As2O5 in Fdd2 by PBE => calculated band gap 2.25 eV
AlScN2 in R-3m by r2SCAN => lowest optical phonon at the zone centre (negative if imaginary) 220.3 cm⁻¹, mean electronic relative permittivity 7.135, long-wavelength refractive index (mean over directions) 2.671, birefringence (extraordinary less ordinary index) -0.027
ScGaN2 in P3m1 by PBE+D2 (remark: doubtful: it includes the strain energy of another functional's geometry) => energy of formation -1.12 eV/atom
NbYCS in R3m, under an applied pressure of 1.5 GPa by PBEsol => volume 15.2 Å³/atom
PtZrSe2Te2, nanosheet, in-plane εxx = εyy = -1.5% by r2SCAN => energy relative to the unstrained cell 4.886 meV/atom, mean in-plane stress, positive in tension -1.252 N/m
ZrO2 in Pca21, (001)-plane biaxial strain: +1% by PBEsol => hole mass (harmonic mean over directions) 1.892 m_e, energy relative to the unstrained cell 3.042 meV/atom, mean in-plane stress, positive in tension 4.301 GPa
Ni6ZrHf in P-6m2, -1.5% biaxial strain in (10-10), no Poisson relaxation by PET-OMat-S (machine-learned potential) => energy relative to the unstrained cell 7.787 meV/atom, mean in-plane stress, positive in tension -6.724 GPa
TiTa in Cmmm by rSCAN => density of states within about 0.2 eV of the Fermi level 1.691 states/eV per atom, mean Fermi velocity 3.637 10⁵ m/s
Ti2MnS2Se2 in C2/m by SevenNet-0 (machine-learned potential) => bulk modulus 57 GPa
HfPtSe3Te, sheet, -0.8% biaxial strain in its plane by PBEsol => mean distance to the nearest neighbour 2.568 Å, height between the outermost atoms 3.771 Å, shortest distance from Se to its first shell of neighbours 2.510 Å, longest distance from Se to its first shell of neighbours 2.717 Å
CdMgTe2 in P4/mmm, under uniaxial strain of -1.5% in the [001] direction by PBEsol => density of states within about 0.2 eV of the Fermi level 0.241 states/eV per atom, mean Fermi velocity 4.303 10⁵ m/s, energy relative to the unstrained cell 1.557 meV/atom, uniaxial stress, positive in tension -1.419 GPa
ZrAl2BaO6 in P4/mmm by PBEsol => density 6.057 g/cm³, mean distance to the nearest neighbour 1.994 Å, lattice constant a 3.734 Å, lattice constant c 7.442 Å, mean distance from the Ba site to its 12 nearest neighbours 2.773 Å